Computed values

compound & case & functional & remark & result \\
\hline
N at a symmetric tilt GB (Σ11, GB plane (332), rotation axis [1-10]) in Mo (bcc) & solute concentration per unit boundary area: 1.07 nm⁻² & DFT-r2SCAN & this method missed its lab check & E_seg at the most stable site (reference: most stable site in bulk Mo, negative = bound) -2.26 eV \\
Cl diffusion along the coincidence interface of Mo(110) with Ti-terminated TiN(111) & 14:13 coincidence cell, rotation angle 0.8°, TiN strained by 0.2% and -2.7% & DFT-r2SCAN & this method missed its lab check; an idealized interface & E_seg relative to the most stable bulk Mo site (negative = bound) -1.62 eV \\